Computed values

Sc3In2Ga (P4/mmm), (110) surface, ending in Sc3In2Ga over Sc3In2Ga
functional: r2SCAN meta-GGA
local moment on the scandium atoms nearest the surface: 0.09 Bohr magnetons

Ba2FInO3(001) surface (P4/nmm), terminated by F over Ba
functional: r2SCAN meta-GGA
mean tensile surface stress (τ_11 + τ_22)/2: 0.6 N/m